Simulation summary

r2SCAN run on a regular O atom near the interface of amorphous Al2O3 on amorphous InGa3Zn2O8, 5.2 Å into the amorphous Al2O3 from interface 1, total charge +1, reaction: O-H → H on another O, sought towards the channel's middle (remark: one path at one site in one model; the reactants have a lower arrangement; not checked against measurements) finished: forward barrier = 0.48 eV, reaction energy (final less initial state) = -0.61 eV
ωB97M-V//ωB97X-D3(BJ) run on gas-phase dissociation SiEtCl2 → SiEtCl + Cl (remark: not checked against measurements) finished: bond dissociation energy at 0 K = 3.28 eV
PBEsol run on interstitial N at the metastable form of the coincidence interface of Al-terminated θ-CuAl2(001) with Ta-terminated WC-type TaN(0001), 1.08 nm² of interface per solute atom, surface cell ratio 3:15, relative rotation 15°, residual TaN strain 0.1% / -3.7% (remark: the same calculation in r2SCAN missed its lab check; an idealized interface, with no sites tried inside the TaN; the clean interface may be only metastable; the conductor would break within itself first; the fracture surfaces are metastable) finished: Rice-Wang change in the work of separation per solute atom (negative if embrittling) (solute on the CuAl2 fracture surface) = 0.23 eV
HSE06 run on hawleyite (cadmium sulphide), B atom occupying a S lattice site (B(S)) (remark: a further charge may be stable) finished: highest stable charge = 3 e, lowest stable charge = -1 e
ωB97X-D3(BJ) run on gaseous Zn(allyl), name: (allyl)zinc finished: shortest Zn-C distance (center to ligand) = 2.077 Å, longest Zn-C distance (center to ligand) = 3.762 Å
r²SCAN+rVV10 run on perovskite CaTiO3 with 4 Hf for Ti in 8 formula units, one quasi-random cell, stress-free, space group P1 (remark: not checked against measurements) finished: share of O in the valence band edge = 0.94, share of Ti in the conduction band edge = 0.84, share of O in the conduction band edge = 0.08, share of Hf in the conduction band edge = 0.05
RPBE on r²SCAN geometries run on titanium diboride (TiB2) (P6/mmm, No. 191), interstitial Cu (Cu(i)) diffusion (remark: not checked against measurements; may not be converged with the cell's size) finished: solution energy at the highest saddle (against bulk Cu) = 8.92 eV
ωB97M-V//ωB97X-D3(BJ) run on gaseous WOCl3(NHMe2), name: trichloro(dimethylamine)oxotungsten (remark: not checked against measurements; a ground state's spin is unsure) finished: adiabatic electron affinity = 1.67 eV
HSE06 on r²SCAN geometries run on amorphous InGaZnO4 generated with a cooling rate of 3 K/ps, In atom (bonded to 5 O; 2.50 Å from the defect) (the lower in coupling of 2 such) at an O vacancy holding two H (charge +2; as one H on metal and a hydroxyl; the missing O was bonded to 2 In and 1 Zn; nearest metals In at 2.1 Å, Zn at 2.1 Å, In at 2.2 Å, Ga at 2.9 Å and Zn at 3.4 Å) (remark: such values missed their lab check, which had only other elements; a learned potential made the glass) finished: quadrupole coupling C_Q of ¹¹⁵In = 375 MHz
transition-state theory on r²SCAN+rVV10 run on Si40O40N18C10H14 model of amorphous SiOCN with 11 at.% hydrogen, reaction Si-O + NH3 → Si-NH2 + H-O of one molecule with one Si-O bond, at one 1.68 Å bond picked for a low transition state, with the attacked Si bonded to 2 O, 1 N and 1 C, and the leaving O to 2 Si at an angle of 153° to the bond (remark: not checked against measurements; the glass is a bond-switching model; other bonds change too; may be several orders of magnitude too high; the highest of 2 saddles; no tunnelling or back reaction) finished: log10 of the rate per bond in s⁻¹ (in equilibrium with the gas at 1 bar, 25 °C) = -5.1
rev-vdW-DF2//r²SCAN+rVV10 run on Ru(0001) at a terrace loading of 4.0 F/nm², etch step *RuF4 + *F → RuF5(g) (the Ru is an adatom, and takes F from the terrace), 1.01 nm² slab cell (remark: not checked against measurements; its electronic state is in doubt; the initial surface has a lower form; the open-shell product is less sure) finished: reaction energy (to the separated products) = 4.52 eV
HISS run on wurtzite GaN (P63mc), Li on Ga's site next to a vacancy of N, net spin 0 μB at charge +1 and 1 μB at charge 0 (remark: one charge is never the lowest (negative U)) finished: mass-weighted displacement ΔQ between the charge states (+1/0) = 3.97 amu^½ Å, largest displacement of an atom between the charge states (+1/0) = 0.26 Å
transition-state theory on r²SCAN+rVV10 run on amorphous Na2Si2O5, reaction Si-O + H2O → Si-OH + H-O of one molecule with one Si-O bond, at one 1.56 Å bond picked as typical, with the attacked Si bonded to 4 O, and the leaving O to 1 Si and 3 Na at angles of 112°, 113° and 144° to the bond (remark: not checked against measurements; a learned potential made the glass; other bonds change too; the search is unsure in glasses with a metal; includes the molecule's move from another atom, where it may react more easily; the attacked bond doesn't fully break; no tunnelling or back reaction) finished: log10 of the rate constant in s⁻¹ (once the molecule is beside the bond, 400 °C) = 2.0, log10 of the rate constant in s⁻¹ (once the molecule is beside the bond, 900 °C) = 6.7
RPBE//rev-vdW-DF2 run on AlH2Cp adsorbed on Al/Sc-terminated Al3Sc(111) (remark: the same calculation in rev-vdW-DF2 missed its lab check; some starts fell apart, so it may be short-lived) finished: formation energy (against AlH2Cp(g)) = -0.73 eV, formation energy (against Al(s), CH4(g) and H2(g)) = 6.43 eV
r²SCAN-D4//ωB97X-D3(BJ) run on gaseous CFClI, name: chlorofluoroiodomethyl radical finished: adiabatic ionization energy = 7.92 eV
PBE0-D3(BJ)//ωB97X-D3(BJ) run on the gas-phase dissociative ionization e⁻ + InHF2 → InHF⁺ + F + 2 e⁻ (remark: not checked against measurements) finished: thermochemical threshold energy at 0 K = 12.32 eV
a mean-field microkinetic model on r²SCAN+rVV10//rev-vdW-DF2 (worse than guessing on published processes) run on thermal ALD of IrAl on Al/Ir-terminated IrAl(110) from IrCp(CO)2, then Al(CH3)3, then H2, doses: 10 Pa for 2 s then 100 Pa for 10 s then 100 Pa for 10 s, with 5 s purges (remark: this model missed its lab check; the model has no sink for the precursor's carbon, so any that stays limits growth) finished: lowest temperature of the ALD window (scanned from 50 to 400 °C) = 300 °C
r²SCAN+rVV10 run on anatase TiO2:Zr (1 Zr_Ti per 8 f.u.), (001) film at -2% biaxial strain, space group P1, the ideal anatase cell's axes a ≤ b (remark: not checked against measurements) finished: lattice constant a = 3.725 Å, lattice constant b = 3.725 Å, lattice constant c = 9.993 Å, volume per formula unit = 34.67 Å³
r²SCAN-D4/SMD//B3LYP-D4 with no outer waters and a literature proton hydration energy run on ionic dissociation of C8H6O4 in liquid H2O yielding C8H5O4⁻ + H⁺, ligand, in any protonation state: phthalate (remark: the same calculation in ωB97M-V/SMD missed its lab check; the method's mean absolute error on like measurements is 3.4 log units) finished: pKa at 25 °C = 4.9
r²SCAN+rVV10 run on w-AlN:In with In at 25% of cation sites, 0 GPa, one Al36In12N48 quasirandom supercell, spatially uniform +P to −P switching through P6_3/mmc (remark: this method missed its lab check; real films switch at far lower fields) finished: intrinsic coercive field from the path's steepest slope (forward) = 36.7 MV/cm, intrinsic coercive field from the path's steepest slope (backward) = 36.3 MV/cm
BEEF-vdW on rescaled rev-vdW-DF2 geometries run on one C-for-Si substitution 3.1 Å deep in C54-type TiSi2(111) with Si termination, carbon atom shifts off its nominal site on relaxing, crystal axes a < b < c (remark: the same calculation in rev-vdW-DF2 missed its lab check on pure metals; the clean surface is partly reconstructed) finished: substitution energy (C taken from gaseous CH4 minus 2 H2, Si returned to solid Si) = 3.76 eV, segregation energy (from the like site 4.4 Å deep, negative if this site is favored) = -0.24 eV
ωB97M-V//ωB97X-D3(BJ) run on gaseous TiEt⁺, rearranged, cation of: ethyltitanium finished: ground-state spin multiplicity = 3
r²SCAN+rVV10 run on SiH2 adsorbed on Cl-terminated Si(100)-(2×1) with one Cl per dimer atom, undissociated, 0.85 molecules/nm² (remark: at best metastable, as a reacted form is lower in r2SCAN+rVV10) finished: net Bader charge on the adsorbate = 0.11 e, vacuum level shift on adsorption = -0.09 eV
r²SCAN with semicore states run on amorphous In-Ga-Zn oxide (In:Ga:Zn = 1:1:4), O atom (bonded to 4 Zn at 1.92 to 2.06 Å), defect-free, quenched sample 4 (remark: such values missed their lab check; a learned potential made the glass) finished: quadrupole coupling C_Q of ¹⁷O = -2.13 MHz